Simulation summary

At the GGA-PBEsol level, ScNi6C2TeS in Pm shows an average nearest-neighbor distance around Te (CN = 4) of 2.600 Å and an average nearest-neighbor distance around S (CN = 4) of 2.233 Å.